Task: estimate the PET-OMat-S (machine-learned potential) result for tetragonal TiCr5In2 [P-4m2].
Answer: ΔHf 0.33 eV/atom